DFT results

Compound; Case; Theory; Remark; Result
Rh(CH2CHCH)(CO)2 adsorbed on Rh(100); -; rev-vdW-DF2; -; "shortest adsorbate-surface Rh-Rh bond length 2.62 Å; closest C(ads)–Rh(surf) contact 1.93 Å; longest Rh-C bond length in the adsorbate 2.11 Å; d(C–C) in the adsorbate 1.46 Å; adsorbate C–O bond length 1.18 Å"
RhF₂* on Al/Rh-terminated RhAl(110) precovered with 5.9 Al(CH₃)/nm²; in-plane cell area 1.01 nm²; rev-vdW-DF2; the layer rearranges into a higher form than its reference, and a lower one may exist; "shortest adsorbate-surface Rh-Rh bond length 2.80 Å; closest Rh(ads)–Al(surf) contact 2.88 Å; closest F(ads)–Al(surf) contact 1.82 Å; longest Rh-F bond length in the adsorbate 2.07 Å"